crystal  space group  system  functional  remark  ⁷⁵As A-tensor principal value closest to zero [MHz]  arsenic-75 hyperfine tensor eigenvalue with the middle absolute value [MHz]  arsenic-75 hyperfine tensor eigenvalue with the largest absolute value [MHz]
zinc-blende AsGa  F-43m, cubic  Mn at the Ga position (MnGa), charge 0, spin 2, about C3v symmetry, nucleus: As with 3 Ga at 2.43 to 2.44 Å and 1 Mn at 2.52 Å, 2.52 Å from the atom with the most spin  HSE06  rough, as it's sensitive to the k-mesh; the isotropic part lacks core polarization; in a test radical the isotropic part was over 25% off the all-electron value  13.5  13.5  -26.6